First-principles data

crystal, space group, method, result
Cs₂AlHF₄, P4/mmm, r²SCAN, minimum aluminum–fluorine bond distance d_min 1.79 angstrom; minimum aluminum–hydrogen bond distance d_min 1.89 angstrom; minimum cesium–fluorine bond distance d_min 3.06 angstrom
Hf₄Zn₂In₅, P2/m, r²SCAN, first-neighbor distance r(Zn–Zn) 2.57 angstrom; minimum zinc–indium bond distance d_min 2.81 angstrom; minimum hafnium–zinc bond distance d_min 2.84 angstrom; first-neighbor distance r(In–In) 2.95 angstrom